TiGe2O6 (C2/c) was studied in AFQMC on cohesion (against r2SCAN), where its correction by AFQMC to the cohesive energy equals -0.04 eV per atom.
Within AFQMC on cohesion (against r2SCAN), α-LiMgP is found to have a correction by AFQMC to the cohesive energy of 0.02 eV per atom.
NaLiHgO2 (P4/nmm, No. 129) was studied in AFQMC on cohesion (against r2SCAN), where its correction by AFQMC to the cohesive energy equals -0.02 eV per atom.
Within AFQMC on cohesion (against r2SCAN), rock-salt ScN (Fm-3m) is found to have a correction by AFQMC to the cohesive energy of -0.18 eV per atom.
CALYO (CaYAlO4) (I4mm, No. 107) was studied in AFQMC on cohesion (against r2SCAN), where its correction by AFQMC to the cohesive energy equals -0.04 eV per atom.